crystal, space group, case, theory, result
ordered Cs0.2K0.8H, C2/m, -, r²SCAN+SOC, conduction-band effective mass 0.60 m_e
Na2CaGeBr6, R3, "Se_Br center (site 1 of 2), sublattice concentration 1/18", HSE06 hybrid DFT, a-axis length 7.337 Å; cell length c 19.67 Å; ⟨d⟩ from the doped site to its 4 NNs 2.813 Å; relative change in volume per atom -0.667 %